Simulation summary

Co4Ga3Ge (R3), As_Ge, substituted fraction x = 1/4 by PBEsol (remark: doubtful: two programs disagree under PBEsol) -> net spin moment of the cell 8.534 μB
In4Ga2TeSe5 (P3m1), Si_Ga (next to 1 In and 3 Se), substituted fraction x = 1/6 by rev-vdW-DF2 (remark: doubtful) -> net spin moment of the cell 0.500 μB, largest spin moment on one atom 0.054 μB